First-principles data

Calculations on a B_C-B_C pair in 4H-CSi (4H polytype, charge -1, spin 1/2, on the quasi-cubic site of C and the quasi-cubic site of C, about Cs symmetry, nucleus: Si with 4 C at 1.88 to 1.89 Å, 4.78 Å from the atom with the most spin, mean of 2 alike) with PBEsol on HSE06 geometries yield a Voronoi spin population of the atom of 0.009 electrons. With r2SCAN on HSE06 geometries, we obtain for a V_Si-P_Si pair in zinc-blende Si0.5Ge0.5 (#216) (an ordered alloy, charge 0, spin 1/2, about C1 symmetry, nucleus: Si with 4 Ge at 2.40 to 2.41 Å, 2.4 Å from the atom with the most spin) (remark: the ground state is unsure) a Voronoi spin population of the atom of 0.041 electrons. Calculations on interstitial H next to interstitial O in α-quartz SiO2 (P3221) (charge 0, spin 1/2, about C1 symmetry, nucleus: Si with 4 O at 1.60 to 1.64 Å, 2.68 Å from the atom with the most spin) with PBEsol on HSE06 geometries yield a Voronoi spin population of the atom of -0.001 electrons. With DD-PBE0 on HSE06 geometries, we obtain for Si on Hf's site in monoclinic HfO2 (P21/c) (charge +1, spin 1/2, about C1 symmetry, nucleus: Si with 5 O at 1.71 to 1.88 Å, part of the defect, 2.76 Å from the atom with the most spin) a Voronoi spin population of the atom of -0.007 electrons. Calculations on Pt on Si's site next to interstitial C in diamond cubic Si (Fd-3m) (charge -1, spin 1/2, about Cs symmetry, nucleus: Si with 1 C at 1.81 Å and 3 Si at 2.34 to 2.42 Å, 1.81 Å from the atom with the most spin) with DD-PBE0 on HSE06 geometries yield a Voronoi spin population of the atom of 0.014 electrons. With DD-PBE0 on HSE06 geometries, we obtain for a H_i-N_O pair in monoclinic Ga2O3 (charge +1, spin 1/2, on the O site with 3 Ga at a mean 1.87 Å, about C1 symmetry, nucleus: Ga with 5 O at 1.95 to 2.11 Å and 1 N at 1.96 Å, 1.96 Å from the atom with the most spin) (remark: this charge is never the stable one) a Voronoi spin population of the atom of -0.004 electrons. With HSE, we obtain for Zr_Al in sapphire (Al2O3) (charge -1, spin 1, about C3 symmetry, nucleus: Al with 6 O at 1.84 to 1.97 Å, 4.76 Å from the atom with the most spin, mean of 3 alike) a Voronoi spin population of the atom of 0.002 electrons, a l = 0 projected spin population in the atom's PAW sphere of 0.001 electrons and a p-orbital spin population in the atom's PAW sphere of 0.001 electrons. Calculations on V_O in hexagonal La2O3 (#164) (charge +1, spin 1/2, on the O site with 6 La at a mean 2.73 Å, about D3d symmetry, nucleus: La with 7 O at 2.35 to 2.75 Å, 3.82 Å from the atom with the most spin, mean of 6 alike) with r2SCAN on HSE06 geometries yield a Voronoi spin population of the atom of 0.001 electrons. Calculations on P_N in β-N4Si3 (#176) (charge -1, spin 1/2, on the N site with 3 Si at a mean 1.74 Å, about C1 symmetry, nucleus: Si with 3 N at 1.75 to 1.76 Å, 1 P at 2.18 Å and 1 Si at 2.45 Å, with the most spin) with r2SCAN on HSE06 geometries (remark: this charge is never the stable one) yield a Voronoi spin population of the atom of 0.324 electrons. Calculations on Al_C in C (#227) (charge +1, spin 1, about C3v symmetry, nucleus: C with 4 C at 1.53 to 1.55 Å, 2.35 Å from the atom with the most spin, mean of 9 alike) with r2SCAN on HSE06 geometries (remark: probably depends on the cell's size) yield a Voronoi spin population of the atom of 0.031 electrons. Calculations on a V_P-V_Ga pair in zinc-blende GaP (#216) (charge +1, spin 1/2, about Cs symmetry, nucleus: P with 4 Ga at 2.36 to 2.38 Å, 3.86 Å from the atom with the most spin, mean of 2 alike) with r2SCAN on HSE06 geometries yield a Voronoi spin population of the atom of 0.044 electrons. With r2SCAN on HSE06 geometries, we obtain for Si on Hf's site in HfZrO4 (Pc) (polar orthorhombic phase, Hf and Zr in alternate (001) planes, charge -1, spin 1/2, about C1 symmetry, nucleus: Si with 3 O at 1.67 to 1.70 Å, part of the defect and with the most spin) a Voronoi spin population of the atom of 0.599 electrons.